Simulation summary

amorphous SiO₂ with an OH coverage of 4.1 nm⁻², etch step (*O)3SiF + H2O(g) → (*O)2SiF(OH) + *OH (H2O breaking the Si-O back bond), initial bond lengths at one Si site: Si–F 1.58 Å, Si–O 1.60, 1.61, 1.64 Å, cell area 1.45 nm² by RPBE//r2SCAN+rVV10 (remark: not checked against measurements; one patch of a glass that a learned potential made; one site of one small amorphous model; the reference surface relaxed to a lower form; the surface is metastable, as it has a lower form) -> E_ads before reaction (negative = bound) -0.28 eV, reaction energy referenced to the separated reactants -1.29 eV, ΔE_rxn (separated reactants → product, most favourable site found) -1.39 eV